formula	system	theory	remark	result
a-SiO₂ with 4.1 OH/nm²	reaction O-SiH(NMe2)2* + H2O → O-SiH(NMe2)(OH)* + HNMe2 (co-reactant's ligand exchange; following O-H* + SiH(NMe2)3 → O-SiH(NMe2)2* + HNMe2; the grafted Si is bonded to one O of the surface), surface cell area 1.45 nm²	ωB97M-V//r2SCAN+rVV10 with a CCSD(T) cluster correction	r2SCAN+rVV10 missed its lab check on barriers; a higher saddle may lie on the way; one patch of a glass that a learned potential made	surface reaction barrier from the adsorbed reactant, E_act 0.51 eV; transition-state energy relative to the separated reactants 0.04 eV; energetic span δE, max(Ej − Ei) with state j after state i, desorption included 0.51 eV
a-Al₂O₃ (7.2 OH/nm²)	reaction O-H* + GaMe3 → O-GaMe2* + CH4 (GaMe3 = trimethylgallium), 1.11 nm² surface unit cell	ωB97M-V//r2SCAN+rVV10	r2SCAN+rVV10 missed its lab check on barriers; includes a surface proton's move; one patch of a glass that a learned potential made; the slab has a lower form	ETS − EIS, with the adsorbed state as initial state (IS) 0.62 eV
bare Si(100), with buckled dimers (p(2×2))	etch step (*Si)2(*SiCl)SiCl → the surface without it + SiCl2(g) (SiCl2 leaving, with its neighbour's Cl; once the site has reacted with 1 Cl2), 1.18 nm² cell	rev-vdW-DF2//r2SCAN+rVV10	r2SCAN+rVV10 missed its lab check on barriers; for the first to leave a perfect terrace; it's only for a move to another site; the saddle may be that of another motion	forward activation energy 3.12 eV; ETS − E_products(ads) 0.72 eV; highest overall barrier between any state and a later state, with the desorption step counted 4.70 eV
otherwise clean Si0.5Ge0.5(001)-2×1, strained to the lattice of Si (−2.0%)	reaction H* + H* → H2(g) (recombinative desorption) at the two atoms of one dimer (Si-H and Si-H), 2.36 nm² cell	r2SCAN+rVV10	this method missed its lab check on barriers; one random arrangement of the alloy	activation energy barrier (Ea) 2.47 eV; barrier for the back reaction of the adsorbed products 0.52 eV
a-Ta₂O₅ (4.7 OH/nm²)	reaction O-H* + Ru(EtCp)2 → O-Ru(EtCp)* + EtCpH (Ru(EtCp)2 = bis(ethylcyclopentadienyl)ruthenium) at a full inhibitor layer of (dimethylamino)trimethylsilane (bound by SiMe3(NMe2) + H* → SiC3H9* + C2H7N; 3.9 per nm²), less one molecule per cell,, 1.27 nm² surface unit cell	HSE06-D3(BJ)//r2SCAN+rVV10	not checked against measurements; crowded by its periodic images; one patch of a glass that a learned potential made; the slab has a lower form	ETS − EIS, with the adsorbed state as initial state (IS) 2.84 eV
NH₂/NH-terminated amorphous Si₃N₄ (4.3 NH₂/nm², 4.3 NH/nm²)	reaction RuO4 → RuO4* (in which the surface's Si-N bond parts) at a full inhibitor layer of butylamine (bound by BuNH2 → C4H11N*; 1.7 per nm²), 1.16 nm² surface unit cell	rev-vdW-DF2//r2SCAN+rVV10	not checked against measurements; from a constrained structure, not a true saddle; its edge-sharing tetrahedra may be unusually reactive; one patch of a glass that a learned potential made; the adsorbed precursor is ionized, so this holds only at about one per cell; the slab has a lower form	ETS − EIS, with the adsorbed state as initial state (IS) 4.18 eV
Nb(110) with 4.9 Cl/nm² on the terrace	etch step *NbOCl2 + *Cl → NbOCl3(g) (the Nb is an adatom, and takes Cl from the terrace), surface unit cell of 1.23 nm²	r2SCAN+rVV10	not checked against measurements; the initial surface has a lower form	forward activation energy 0.16 eV
a-HfO₂ (6.7 OH/nm²)	reaction O-[C3H9Si]* + Hf(NEtMe)4 → O-Hf(NEtMe)3* + [C3H9Si]NEtMe (Hf(NEtMe)4 = tetrakis(ethylmethylamido)hafnium) at a full inhibitor layer of (dimethylamino)trimethylsilane (bound by SiMe3(NMe2) + H* → SiC3H9* + C2H7N; 2.5 per nm²), less one molecule per cell,, 1.19 nm² surface unit cell	r2SCAN+rVV10	not checked against measurements; crowded by its periodic images; one patch of a glass that a learned potential made; other bonds change too	ETS − EIS, with the adsorbed state as initial state (IS) 1.31 eV
p(2×2) asymmetric-dimer structure of clean Ge(100)	reaction SiH4 → SiH3* + H*, 1.28 nm² surface unit cell	HSE06-D3(BJ)//r2SCAN+rVV10	r2SCAN+rVV10 missed its lab check on barriers; a lower path may exist	ETS − EIS, with the adsorbed state as initial state (IS) 0.68 eV; transition-state energy relative to the separated reactants 0.20 eV
4H-SiC(0001), with one OH on each top Si atom	etch step (*C)3Si(OH) + HBr(g) → (*C)2SiBr(OH) + *CH (HBr breaking the Si-C back bond), 0.98 nm² cell	HSE06-D3(BJ)//r2SCAN+rVV10	r2SCAN+rVV10 missed its lab check on barriers; on the hexagonally stacked one of this polytype's two terraces	E(TS) − E(adsorbed reactants) 3.80 eV; transition-state energy relative to the separated reactants 3.47 eV; back-reaction barrier from an intermediate 0.85 eV; Ea,overall (largest value of later-state energy minus earlier-state energy) 3.80 eV